Computed values

[WC] AuAgRb2H6 in I4/mmm: elastic stiffness c13 = 10.44 GPa, elastic stiffness c33 = 31.88 GPa, elastic stiffness c44 = 13.20 GPa, ν_VRH = 0.205, aggregate compressional wave velocity VP = 2.454 km s⁻¹, polycrystalline shear wave velocity = 1.495 km s⁻¹